Computed values

Formula, Symmetry, Case, Theory, Result
monoclinic La4CoSn(11-1) surface, "C2/m, #12", -, r2SCAN, surface energy 0.75 J/m²
rhombohedral Ce3Pt4, "R-3, #148", treated as non-magnetic, r2SCAN, density 13.27 g/cm³; cohesive energy 6.09 eV/atom; states at Fermi level 1.706 per eV per atom
orthorhombic TiV6Mo5, "Cmmm, #65", -, r2SCAN+rVV10, density 8.06 g/cm³; energy above competing phases 24 meV/atom; cohesive energy 5.47 eV/atom; states at Fermi level 0.90 per eV per atom
hexagonal Ba3WN3, "P6_3/m, #176", -, r2SCAN, shear modulus 23 GPa; Young's modulus 58 GPa